- Sc2GeSiO7 in No. 8: MACE-MPA-0 (machine-learned potential) Voigt–Reuss–Hill shear modulus 59.84 GPa, VRH-averaged elastic modulus E 158.2 GPa, Poisson's ratio (Hill) 0.322, longitudinal wave velocity of the polycrystalline aggregate 7.852 km/s, transverse acoustic velocity vT in polycrystalline form 4.022 km/s, Debye temperature from elastic constants 580.3 K
- Zr4AlN3 in No. 194: PET-MAD-S 1.6 (machine-learned potential) Voigt–Reuss–Hill shear modulus 112.4 GPa, VRH-averaged elastic modulus E 274.2 GPa, elastic constant C11 312.1 GPa, elastic constant C12 90.22 GPa, elastic constant C13 102.0 GPa, elastic constant C33 261.3 GPa